First-principles data

compound	symmetry	system	functional	result
LaCuZr2N4	Cmcm	(130) surface, ending in half a plane of Cu over LaN	r²SCAN	Cu surface-atom displacement along the outward normal, referenced to the slab center -0.17 angstrom
Zr6GaC4 (zirconium gallium carbide)	Cmcm, No. 63	(0 1 0)-oriented surface, 2 Zr termination above Ga	r²SCAN	Zr surface-atom displacement along the outward normal, referenced to the slab center -0.22 angstrom
InSiTe3	P-31m, No. 162	(0001)-oriented surface, 3 Te termination above Si	r2SCAN+rVV10	Te surface-atom displacement along the outward normal, referenced to the slab center 0.00 angstrom
ZrOs2	P63/mmc	(0001) surface, ending in half a plane of Os over Zr	r²SCAN	Os surface-atom displacement along the outward normal, referenced to the slab center -0.23 angstrom
SrSi2O5	Cmce, No. 64	(1 1 0)-oriented surface, half a layer of Si2O4 termination above SrSiO3, SrSiO3 and Si2O4	r²SCAN	Si surface-atom displacement along the outward normal, referenced to the slab center -0.63 angstrom
orthorhombic TiGd2O5	-	(0 0 1)-oriented surface, O termination above Gd	r²SCAN	O surface-atom displacement along the outward normal, referenced to the slab center 0.02 angstrom
Sr2CaO3	P-3m1	(21-32) surface, ending in Sr2CaO3 over Sr2CaO3	r²SCAN	Sr surface-atom displacement along the outward normal, referenced to the slab center 0.02 angstrom; Ca surface-atom displacement along the outward normal, referenced to the slab center -0.27 angstrom
Hg3ZrS2Cl6	P21/c	(001) surface, ending in Hg over SCl	r2SCAN+rVV10	Hg surface-atom displacement along the outward normal, referenced to the slab center -0.77 angstrom
Hf2Ni3Si4 (hafnium nickel silicide)	Cmce, No. 64	(1 0 1)-oriented surface, Hf termination above Si	r²SCAN	Hf surface-atom displacement along the outward normal, referenced to the slab center -0.15 angstrom
U-Pb compound UPb	I41/amd, No. 141	(1 1 2)-oriented surface, UPb termination above UPb	r²SCAN	Pb surface-atom displacement along the outward normal, referenced to the slab center -0.06 angstrom
KNa2BN2	I4/mmm	(101) surface, ending in half a plane of K over Na	r²SCAN	K surface-atom displacement along the outward normal, referenced to the slab center -0.35 angstrom
C15 Mg2La	-	(1 1 0)-oriented surface, half a layer of Mg termination above LaMg	r²SCAN	Mg surface-atom displacement along the outward normal, referenced to the slab center -0.17 angstrom
SrRu2P2 (strontium ruthenium phosphide)	I4/mmm, No. 139	(0 0 1)-oriented surface, half a layer of Sr termination above P	r²SCAN	Sr surface-atom displacement along the outward normal, referenced to the slab center -0.35 angstrom
Ni5Al3	Cmmm	(110) surface, ending in half a plane of NiAl over Ni	r²SCAN	Ni surface-atom displacement along the outward normal, referenced to the slab center -0.27 angstrom; Al surface-atom displacement along the outward normal, referenced to the slab center -0.06 angstrom
Ca3InN3 (calcium indium nitride)	Cmcm, No. 63	(0 1 0)-oriented surface, In termination above Ca2N3	r²SCAN	In surface-atom displacement along the outward normal, referenced to the slab center -0.34 angstrom
Na3GeTe3	P21/c	(010) surface, ending in Na over Te	r2SCAN+rVV10	Na surface-atom displacement along the outward normal, referenced to the slab center -0.49 angstrom
YbPd2Si2 (ytterbium palladium silicide)	I4/mmm, No. 139	(1 0 1)-oriented surface, half a layer of Yb termination above Pd	r²SCAN	Yb surface-atom displacement along the outward normal, referenced to the slab center -0.26 angstrom
Ba3Nb2O2(PO4)4	P-1	(010) surface, ending in half a plane of BaO2 over O	r²SCAN	Ba surface-atom displacement along the outward normal, referenced to the slab center -0.25 angstrom
SnNb5Se8 (tin niobium selenide)	C2/m, No. 12	(0 1 0)-oriented surface, SnNb5Se8 termination above SnNb5Se8	r²SCAN	Sn surface-atom displacement along the outward normal, referenced to the slab center -0.53 angstrom
Ti5Si2C3	R-3m, No. 166	(01-12)-oriented surface, Si termination above Ti, Ti, C and TiC	r²SCAN	Si surface-atom displacement along the outward normal, referenced to the slab center -0.29 angstrom
Ca2RhCuGa	Imm2	(110) surface, ending in half a plane of Ga over Ca	r²SCAN	Ga surface-atom displacement along the outward normal, referenced to the slab center -0.25 angstrom
ilmenite-type manganese metagermanate	R-3, No. 148	(10-11)-oriented surface, O termination above Ge	r2SCAN+U	O surface-atom displacement along the outward normal, referenced to the slab center 0.17 angstrom
HfSe3 (hafnium triselenide)	Cmcm, No. 63	(1 1 0)-oriented surface, Se termination above Hf	r2SCAN+rVV10	Se surface-atom displacement along the outward normal, referenced to the slab center 0.00 angstrom
BaTl2	P63/mmc	(10-10) surface, ending in half a plane of Ba over Tl	r²SCAN	Ba surface-atom displacement along the outward normal, referenced to the slab center -0.37 angstrom